{"compound": "gaseous Co(acac)(CO)", "system": "name: (acetylacetonato)(carbonyl)cobalt", "method": "r2SCAN-D4//ωB97X-D3(BJ)", "remark": "not checked against measurements; the double hybrid and the other functionals disagree", "vertical electron affinity [eV]": 0.80, "adiabatic electron affinity [eV]": 0.94}
{"compound": "gaseous WCl5(OtBu)", "system": "name: (tert-butoxo)pentachlorotungsten", "method": "ωB97M-V//ωB97X-D3(BJ)", "remark": "not checked against measurements; far from the other functionals", "vertical electron affinity [eV]": 3.68, "adiabatic electron affinity [eV]": 3.94, "anion vertical detachment energy [eV]": 4.12}